Computed values

HfZr3Zn8 [P3m1], neutral Zr vacancy (next to 3 Hf, 12 Zn and 1 Zr), 36-atom cell
functional: MS0
density of states within about 0.4 eV of the Fermi energy: 0.836 states/eV per atom

tetragonal Hg<sub>2</sub>PoTe [P4/mmm], Sn<sub>Po</sub> center, 1/8 substitution
functional: DFT (r2SCAN)
density of states within about 0.4 eV of the Fermi energy: 0.525 states/eV per atom

monoclinic W<sub>3</sub>Si<sub>5</sub>C<sub>8</sub> [Cm], Vac<sub>W</sub><sup>0</sup> center (site 2 of 3), supercell of 32 atoms
functional: r2SCAN+SOC
remark: doubtful: the average over energy may be far from the value at the Fermi level itself, and can even change the other way
density of states within about 0.4 eV of the Fermi energy: 0.162 states/eV per atom

Ca2Nb3O8 [C2/m], Bi substituting for Nb (site 2 of 2), 1 in 6
functional: DFT (PBEsol)
density of states within about 0.4 eV of the Fermi energy: 0.278 states/eV per atom